DFT results

[DFT (PBEsol)] NaLaZr2O6 (Fm-3m, No. 225) (remark: doubtful: it includes the strain energy of another functional's geometry): ΔEf = -3.13 eV/atom
[SevenNet-l3i5 (machine-learned potential)] Hf3GeO8 (P-43m, No. 215): ΔEf = -3.07 eV/atom
[DFT-LDA] Co2NiFe (I4/mmm, No. 139) (remark: doubtful: it includes the strain energy of another functional's geometry): ΔEf = 0.02 eV/atom
[DFT (PBE)] ordered GaAs0.25Sb0.75 (Amm2, No. 38) (remark: doubtful: it includes the strain energy of another functional's geometry): ΔEf = -0.18 eV/atom
[rev-vdW-DF2] ordered Zr0.5Ti0.5S2 (P3m1, No. 156): ΔEf = -1.56 eV/atom
[DFT (PBE)] FeCo2 (P-3m1) (remark: doubtful: it includes the strain energy of another functional's geometry): ΔEf = 0.06 eV/atom
[vdW-DF] NiPtAg2Cu4 (P4/mmm, No. 123) (remark: doubtful: it includes the strain energy of another functional's geometry): ΔEf = 0.13 eV/atom
[MACE-MPA-0 (machine-learned potential)] Sn3C2Ge (Cm): ΔEf = 0.61 eV/atom
[SevenNet-l3i5 (machine-learned potential)] V4CrN5 (I4/m, No. 87): ΔEf = -0.93 eV/atom
[MACE-MPA-0 (machine-learned potential)] Ir2NiCu3 (P-3m1, No. 164): ΔEf = 0.07 eV/atom
[DFT-LDA] In3AlP2N2 (Cm, No. 8) (remark: doubtful: it includes the strain energy of another functional's geometry): ΔEf = -0.27 eV/atom
[DFT (PBE)] GeTaCSn (Pmm2, No. 25): ΔEf = 0.55 eV/atom